Calculated properties

Calculations on an O vacancy with added NH near the interface of SiO2 on Si(001) (model 2) (0.2 Å into the amorphous SiO2 from interface 1) with HISS (remark: one site in one model; not checked against measurements) yield a passivation reaction energy (negative if exothermic) exchanging atoms with N2 molecules and H2 molecules (Fermi level at mid-gap of Si) of -3.18 eV and a passivation reaction energy (negative if exothermic) from NH3, releasing H2 (Fermi level at mid-gap of Si) of -1.95 eV.

Calculations on a V_O–NH complex near the o-Hf₀.₅Zr₀.₅O₂(100)/a-Al₂O₃ interface (within non-crystalline Al₂O₃, 0.0 Å from interface no. 1) with HISS (remark: one site in one model; a lower structure may be missing; not checked against measurements) yield a passivation reaction energy (negative if exothermic) exchanging atoms with N2 molecules and H2 molecules (Fermi level at mid-gap of orthorhombic Hf0.5Zr0.5O2) of 0.37 eV and a passivation reaction energy (negative if exothermic) from NH3, releasing H2 (Fermi level at mid-gap of orthorhombic Hf0.5Zr0.5O2) of 1.60 eV.

With HISS, we obtain for a Ga dangling bond (backed by two As and one O) with added NH2 near the interface of Al2O3 on cation-terminated In0.5Ga0.5As(001) (0.4 Å into the In0.5Ga0.5As from interface 1, the upper cation-terminated (001) face of In0.5Ga0.5As against Al2O3) (remark: one site in one model; the site was built around H, so may be tight; a lower structure may be missing; not checked against measurements) a passivation reaction energy (negative if exothermic) exchanging atoms with N2 molecules and H2 molecules (Fermi level at mid-gap of In0.5Ga0.5As) of -1.40 eV and a passivation reaction energy (negative if exothermic) from NH3, releasing 1/2 H2 (Fermi level at mid-gap of In0.5Ga0.5As) of -0.17 eV.

With DFT-r2SCAN, we obtain for an O vacancy with added NH near the a-Al₂O₃/a-InGaZnO₄ interface (within non-crystalline InGaZnO₄, 6.4 Å from interface no. 1) (remark: one site in one model; the defect moves or rebonds away from this site; a lower structure may be missing; the passivant doesn't stay bonded at the defect; includes a wider rearrangement of the stack; an unsure charge correction; its depth differs with its charge; not checked against measurements) a passivation reaction energy (negative if exothermic) exchanging atoms with N2 molecules and H2 molecules (Fermi level at mid-gap of amorphous InGaZnO4) of 1.02 eV and a passivation reaction energy (negative if exothermic) from NH3, releasing H2 (Fermi level at mid-gap of amorphous InGaZnO4) of 2.01 eV.

Calculations on a V_O+NH defect near the interface of a GeO₂ layer on Ge(001) (within non-crystalline GeO₂, 0.4 Å from interface no. 1) with DFT-HSE06 (remark: one site in one model; not checked against measurements) yield a passivation reaction energy (negative if exothermic) exchanging atoms with N2 molecules and H2 molecules (Fermi level at mid-gap of Ge) of -1.26 eV and a passivation reaction energy (negative if exothermic) from NH3, releasing H2 (Fermi level at mid-gap of Ge) of -0.15 eV.

With DFT-r2SCAN, we obtain for an O vacancy with added NH near the interface of SiO2 on the polar faces of 4H-SiC (model 3) (0.8 Å into the a-SiO₂ from interface 1, (0001) Si face of 4H-SiC in contact with SiO₂) (remark: one site in one model; not checked against measurements) a passivation reaction energy (negative if exothermic) exchanging atoms with N2 molecules and H2 molecules (Fermi level at mid-gap of 4H-SiC) of -1.86 eV and a passivation reaction energy (negative if exothermic) from NH3, releasing H2 (Fermi level at mid-gap of 4H-SiC) of -0.87 eV.

Calculations on a Ga dangling bond (backed by three N) with added NH2 near the interface of SiO2 on the polar faces of GaN (0.6 Å into the GaN from interface 1, the Ga face, (0001), of GaN against SiO2) with DFT-r2SCAN (remark: one site in one model; the site was built around H, so may be tight; a lower structure may be missing; the passivant also bonds to other atoms; its depth differs with its charge; not checked against measurements) yield a passivation reaction energy (negative if exothermic) exchanging atoms with N2 molecules and H2 molecules (Fermi level at mid-gap of GaN) of -1.25 eV and a passivation reaction energy (negative if exothermic) from NH3, releasing 1/2 H2 (Fermi level at mid-gap of GaN) of -0.26 eV.